DFT results

We ran r²SCAN+rVV10, from the Fermi surface on tetragonal YCoC (space group P42/mmc, #131) and found that its average unscreened plasma frequency is 2.31 eV. When trigonal InNb6Te8 (space group P-3, #147) is calculated with r²SCAN+rVV10, from the Fermi surface, the average unscreened plasma frequency is 2.01 eV. When hexagonal Ni3GaTe2 (space group P63/mmc, #194) is calculated with a sum over the Fermi surface (r²SCAN on LDA's structure, without spin-orbit coupling), the average unscreened plasma frequency is 4.18 eV, the smallest principal plasma frequency is 2.00 eV, the maximum directional plasma frequency ωp,max is 4.92 eV, the square root of the Fermi-surface average of v_F² is 4.43 10⁵ m/s, the resistivity–mean free path product is 13.9 10⁻¹⁶ Ω m² and the ρλ along the best axis is 10.2 10⁻¹⁶ Ω m². We ran PBEsol, from the Fermi surface on rhombohedral CsRh3PbS2 (space group R-3m, #166) and found that its average unscreened plasma frequency is 1.74 eV. When tetragonal CsPt2Ge2 (space group I4/mmm, #139) is calculated with r²SCAN+rVV10, from the Fermi surface, the average unscreened plasma frequency is 3.43 eV. We ran r²SCAN+rVV10, from the Fermi surface on tetragonal Lu7Zr3Sb7 (space group P4/nmm, #129) and found that its average unscreened plasma frequency is 2.36 eV. When orthorhombic K2PdAs (space group Cmcm, #63) is calculated with r²SCAN+rVV10, from the Fermi surface, the average unscreened plasma frequency is 2.05 eV. When tetragonal V2Fe4H (space group P4/mmm, #123) is calculated with r²SCAN, from the Fermi surface, the average unscreened plasma frequency is 4.22 eV.